| formula | space group | method | remark | CBM effective mass [m0] |
|---|---|---|---|---|
| TiSiO4 | I-4 | WC | doubtful | 3.55 |
| KLaO4RbY | P2/m | r2SCAN meta-GGA | - | 0.67 |
| Ag3F7Ti | R3m | DFT (PBEsol) | - | 0.64 |
| ordered PbS0.25Se0.5Te0.25 | R3m | r2SCAN meta-GGA | doubtful | 0.16 |
| ZrTeS4 | P2/m | rVV10 | doubtful | 0.26 |
| BeHg2Se2Te | Imm2 | MGGAC | - | 0.13 |
| CIn2S | P-4m2 | r2SCAN meta-GGA | - | 0.07 |
| Mg5O2Te3 | I-4m2 | HSE06 hybrid DFT | - | 0.22 |